DFT results

At the HSE06 ΔSCF on r2SCAN geometries level, an O atom (neighbours Ga at 1.96 Å (which has 5 O), Ga at 2.07 Å (5 O), In at 2.21 Å (5 O), In at 2.22 Å (6 O); 3.74 Å from the defect) at interstitial H (charge -1; as H on metal; nearest metals Ga at 1.7 Å, Zn at 1.8 Å, Ga at 2.9 Å, Zn at 2.9 Å and Ga at 3.2 Å) in amorphous InGaZnO4 (remark: not checked against measurements; a learned potential made the glass; usually not the lowest form at this charge; without the cell's charged background, about 0.2 eV higher per unit of positive charge) shows an oxygen 1s core-level binding energy minus its mean value in the film without defects of -0.11 eV. According to PBEsol ΔSCF on HSE06 geometries, an O atom (bonded to 2 Si at 1.61 Å with an angle of 134°; 2.7 Å into the amorphous SiO2 from the interface) in a stack of Si(001)–SiO2 interface subjected to a biaxial compression of 1.5% (remark: atoms' shifts narrowly missed their lab check; one small model of the interface) has an O 1s chemical shift from the average binding energy in the bulk-like region of the amorphous SiO2 of -0.06 eV, an O 1s XPS shift (initial-state part, referenced to the average peak position inside the amorphous SiO2 film) of 0.19 eV and a screening contribution to the O 1s binding energy shift relative to the average in the amorphous SiO2 interior of -0.25 eV. According to PBEsol ΔSCF on r2SCAN+rVV10 geometries, an O atom (in C4H15HfN2O3Si; bonded to H and Hf; one of 2 alike) of the adsorbed product of the step Hf-O-H* + SiH(NMe2)3 → Hf-O-SiH(NMe2)2* + HNMe2 (earlier: HfCl4 binds at O-H and loses Cl as HCl, then H2O replaces the grafted group's Cl with OH, releasing HCl (three times)) on α-cristobalite SiO2(101) with 4.9 Q³ silanols/nm² (adsorption density 0.61 nm⁻²) (remark: not checked against measurements; the product may have lower forms) has an O 1s CLS relative to O coordinated to 2 H in an isolated H2O molecule of -2.29 eV. According to r2SCAN ΔSCF on r2SCAN+rVV10 geometries, an O atom (bonded to C, and to Al of the surface) of intact adsorbed RuCpEt(CO)2 on a-Al2O3 (7.2 OH/nm²) (adsorption density 0.90 nm⁻²) (remark: not checked against measurements; one small patch, and a learned potential made the glass; the surface is metastable, as it has a lower form) has a core-level O 1s binding-energy shift (relative to O bonded to C in gaseous RuCpEt(CO)2) of 0.13 eV, an initial-state part of the O 1s shift (relative to O bonded to C in gaseous RuCpEt(CO)2) of 0.99 eV and a final-state (screening) part of the O 1s shift (relative to O bonded to C in gaseous RuCpEt(CO)2) of -0.86 eV.